Computed values

We ran B2GP-PLYP-D3(BJ)//ωB97X-D3(BJ) on dissociative electron capture by gaseous ZrCl3(O2CH) to give ZrCl2(O2CH)⁻ and atomic chlorine (remark: not checked against measurements; a ground state's spin is unsure) and found that its 0 K thermochemical threshold energy is 3.71 eV.
We ran DD-RSH-CAM on C on Zr's site in HfZrO4 in P21 (an ordered alloy) and found that its ε(0/-2) − E_v is 5.03 eV and its E_c − ε(0/-2) is 1.71 eV.
When Ge_N in beta-silicon nitride (charge +2, spin 1/2, on the N site with 3 Si at a mean 1.73 Å, about C1 symmetry, nucleus: N with 3 Si at 1.68 to 1.75 Å, 3.24 Å from the atom with the most spin) is calculated with PBEsol on HSE06 geometries (remark: this charge is never the stable one), the a_iso(¹⁴N) is 4.56 MHz, the nitrogen-14 anisotropic hyperfine parameter (A∥ − a)/2 is 2.28 MHz, the C_Q(¹⁴N) is -1.85 MHz and the Voronoi spin population of the atom is 0.043 electrons.
We ran vdW-DF2 on HfCp(NMe2)3 adsorbed on Ru(0001), with a quarter layer of O in hcp hollows (2×2) (coverage 0.99 per nm², intact) (remark: not checked against measurements) and found that its E_ads (negative for stable adsorption) is -1.01 eV.
When bis(ethylcyclopentadienyl)ruthenium adsorbed on a full inhibitor layer of (diethylamino)trimethylsilane (bound by SiMe3(NEt2) + H* → SiC3H9* + C4H11N; 2.8 per nm²), less one molecule per cell, on amorphous SiO2 surface with an OH density of 4.1 nm⁻² (1.45 nm² cell) is calculated with ωB97M-V//r2SCAN+rVV10 (remark: not checked against measurements; one patch of a glass that a learned potential made; the slab has a lower form), the molecular adsorption energy (negative if bound) is -0.94 eV.
We ran transition-state theory on optB88-vdW//r2SCAN+rVV10 on the reaction O-[C6H11]* + MoCl5 → O-MoCl4* + [C6H11]Cl at a full inhibitor layer of 3-hexyne (bound by hexyne + H* → C6H11*; 2.5 per nm²), less one molecule per cell, on amorphous HfO2 with 6.7 OH per nm² (1.19 nm² cell, gas at 10 Pa) (remark: not checked against measurements; one patch of a glass that a learned potential made; with estimated vibrations) and found that its log10 of the first-order rate constant for reaction of the adsorbed species, in s⁻¹, at 400 °C is 1.0.
When an O atom (bonded to 2 In and 1 Ga at 1.81 to 2.16 Å) in low-density a-InGaZnO4 model with ρ = 5.24 g·cm⁻³ (defect-free, quenched sample 2) is calculated with r2SCAN with semicore states (remark: such values missed their lab check; a learned potential made the glass), the C_Q (e²qQ/h) of ¹⁷O is 4.87 MHz.
When the (4,2) single Shockley-type stacking fault on (0001) in SiC (silicon carbide) in P6_3mc (6H polytype, Zhdanov numbers counted towards the Si face, with 10×10²⁰ free holes per cm³) is calculated with HSE06 on r2SCAN geometries (remark: not checked against measurements; the cell has little or no gap), the fault energy per unit area is 1.8 mJ/m².
We ran HSE06-D3(BJ)//r2SCAN+rVV10 on the reaction O-H* + Hf(NMe2)4 → O-Hf(NMe2)3* + HNMe2 (Hf(NMe2)4 = tetrakis(dimethylamido)hafnium) at a full inhibitor layer of butanal (bound by butanal + H* → C4H9O*; 3.0 per nm²), less one molecule per cell, on hydroxylated ZrO2(-111) in the monoclinic phase, with 4.5 bridging OH/nm² (1.33 nm² cell) (remark: not checked against measurements; an unconfirmed saddle) and found that its apparent barrier (transition state vs. separated reactants) is -1.79 eV, its activation barrier from the adsorbed state is 0.43 eV and its shift of the transition-state energy by the inhibitor, inhibited less uninhibited surface, each at its best site is 0.92 eV.
We ran DFT (r2SCAN) on an In atom (neighbours O at 2.11, 2.11, 2.13, 2.21, 2.24 and 2.39 Å; nearest metal Ga at 2.87 Å; 4.83 Å from the defect) at an O vacancy (charge +1; the missing O was bonded to 2 In and 2 Ga; nearest metals In at 2.0 Å, In at 2.4 Å, Ga at 2.4 Å, Ga at 2.7 Å and Zn at 3.1 Å) in In-Ga-Zn oxide (amorphous, 2:3:1 metal atomic ratio) (remark: not checked against measurements; a learned potential made the glass; it may ionize in a larger cell; this method's Ga and In couplings were 30 to 70% too small in two measured radicals; the isotropic part lacks core polarization; this form is never the stable one in HSE06) and found that its isotropic hyperfine constant A_iso of ¹¹⁵In is 113 MHz, its weakest principal hyperfine coupling to the indium-115 nucleus is 112 MHz, its second-strongest principal hyperfine coupling to the indium-115 nucleus is 112 MHz and its ¹¹⁵In hyperfine coupling tensor principal component (largest in magnitude) is 114 MHz.
When initially bare AlN(10-10), after replacing 4.3 N per nm² by 3 Cl each (0.93 nm² cell) is calculated with r2SCAN+rVV10 (remark: a rebuilt layer, which a real surface needn't reach; from a provisional projection), the ICOHP_avg,before of retained Al–N back bonds for surface Al that ends up bonded to 1 added Cl is -5.79 eV and the back-bond strength as mean ICOHP after modification, intact Al–N bonds of surface Al bonded to 1 added Cl is -5.80 eV.
When gaseous Mn(MeCp)(CO)⁻ (quartet, anion of: carbonyl(methylcyclopentadienyl)manganese) is calculated with ωB97X-D3(BJ), the ZPE correction is 3.190 eV.
We ran CCSD(T)//ωB97X-D3(BJ) on the gas-phase ion-pair formation e⁻ + AsHMe → AsH⁻ + CH3⁺ + e⁻ (remark: not checked against measurements) and found that its 0 K thermochemical threshold energy is 11.21 eV.
When the dissociation step H2(a) → 2 H(a) over Mo(110) with an adlayer of 2.7 CH2CHCH2 per nm² (1.12 nm² cell) is calculated with r2SCAN+rVV10//rev-vdW-DF2 (remark: not checked against measurements), the ΔE of reaction with adsorbates at infinite separation is -1.12 eV.
We ran r2SCAN+rVV10 on wurtzite AlN with Ca on 16.7% of the cation sites and Zr on 16.7% of the cation sites ((0001) film at +1% biaxial strain, one quasi-random Al32Ca8Zr8N48 cell) and found that its volume per cation is 24.58 Å³, its c/a ratio is 1.525, its internal parameter u averaged over the cell is 0.3950 and its average biaxial film stress σ_f (compressive negative) is 2.7 GPa.
We ran DFT (r2SCAN) on wurtzite GaN with Dy on 8.33% of the cation sites (stress-free, one quasi-random Ga44Dy4N48 cell, single domain) (remark: not checked against measurements) and found that its piezoelectric constant e33 is 1.00 C m⁻², its piezoelectric constant e31 is -0.46 C m⁻², its piezoelectric constant e15 is -0.28 C m⁻² and its effective piezoelectric stress coefficient e31,f of a clamped film is -0.78 C m⁻².